{"formula": "H-Si(100) (2×1, singly terminated dimer atoms) relative to a-SiO2 at a surface OH coverage of 4.1 nm⁻²", "case": "initial uptake of GeH4 with no inhibitor, p_precursor = 10 Pa", "xc": "transition-state theory on r2SCAN+rVV10 (no better than guessing on published processes)", "remark": "this method missed its lab check on sticking probabilities; first steps on ideal surfaces, not a film's selectivity; one patch of a glass that a learned potential made; the reference surface relaxed to a lower form; the slab has a lower form; this approach missed its lab check on selectivity", "uptake-rate ratio of hydrogen-passivated silicon to SiO2 at 400 °C (log10 scale)": -4.2, "uptake-rate ratio of hydrogen-passivated silicon to SiO2 at 500 °C (log10 scale)": -3.5, "uptake-rate ratio of hydrogen-passivated silicon to SiO2 at 600 °C (log10 scale)": -3.0}